epsilon-Fe2N, single copper impurity atom | r²SCAN (remark: it replaces Fe) | enthalpy of solution at saturation: 0.68 eV | misfit volume ΔV: 2.7 Å³ per solute atom
tetragonal Ta3B2 (P4/mbm, No. 127), single silicon impurity atom | r²SCAN (remark: it replaces B) | enthalpy of solution at saturation: 0.97 eV | misfit volume ΔV: 8.0 Å³ per solute atom
monoclinic Sn4Ni3 (C2/m, No. 12), single palladium impurity atom | r²SCAN (remark: it replaces Ni) | enthalpy of solution at saturation: 0.06 eV | misfit volume ΔV: 7.1 Å³ per solute atom
tetragonal Cr5Ge3 (I4/mcm, No. 140), single niobium impurity atom | r²SCAN (remark: it replaces Cr) | enthalpy of solution at saturation: 0.17 eV | misfit volume ΔV: 3.3 Å³ per solute atom | solute magnetic moment: 0.3 μB
antiperovskite AlTi3C, single silicon impurity atom | r²SCAN (remark: it replaces Al) | enthalpy of solution at saturation: 1.04 eV | misfit volume ΔV: -3.2 Å³ per solute atom | strongest solute–vacancy binding energy among neighboring sites: 0.41 eV
ε-FeSi (P213), dilute B solute on Si's site | r²SCAN | enthalpy of solution at saturation: 1.24 eV | misfit volume ΔV: -4.2 Å³ per solute atom | solute magnetic moment: 0.1 μB
tetragonal Ru2CaGe2 (I4/mmm, No. 139), single gallium impurity atom | r²SCAN (remark: it replaces Ge) | enthalpy of solution at saturation: 0.29 eV | misfit volume ΔV: 0.6 Å³ per solute atom
V2C (P-3m1), dilute Se solute | r²SCAN (remark: it replaces C) | enthalpy of solution at saturation: 4.23 eV | misfit volume ΔV: 12.1 Å³ per solute atom
EuCdPb (P63mc), dilute Mn solute | r²SCAN (remark: it replaces Cd) | enthalpy of solution at saturation: 0.27 eV | misfit volume ΔV: -7.0 Å³ per solute atom | solute magnetic moment: -4.3 μB
LaRh2Ge2 (I4/mmm), dilute Si solute | r²SCAN (remark: it replaces Ge) | enthalpy of solution at saturation: 0.00 eV | misfit volume ΔV: -2.4 Å³ per solute atom
orthorhombic InPtSr (Pnma, No. 62), single chromium impurity atom | r²SCAN (remark: it replaces In) | enthalpy of solution at saturation: 0.87 eV | misfit volume ΔV: -4.3 Å³ per solute atom | solute magnetic moment: 3.8 μB
tetragonal Ti2Bi2Sr2OF2 (I4/mmm, No. 139), single copper impurity atom | r²SCAN (remark: it replaces O) | enthalpy of solution at saturation: 0.28 eV | misfit volume ΔV: 20.7 Å³ per solute atom
Zr3Se (Pnma), dilute Si solute | r²SCAN (remark: it replaces Se) | enthalpy of solution at saturation: 0.14 eV | misfit volume ΔV: 0.4 Å³ per solute atom
WGe2 (I4/mmm), dilute Zr solute | r²SCAN (remark: it replaces W) | enthalpy of solution at saturation: 0.68 eV | misfit volume ΔV: 8.2 Å³ per solute atom
Zr4BN3 (Pm-3m), dilute Cu solute | r²SCAN (remark: it replaces B) | enthalpy of solution at saturation: 1.67 eV | misfit volume ΔV: 6.9 Å³ per solute atom
Ir2Bi2O7 pyrochlore, single aluminum impurity atom | r²SCAN (remark: it replaces Bi) | enthalpy of solution at saturation: 0.32 eV | misfit volume ΔV: -6.4 Å³ per solute atom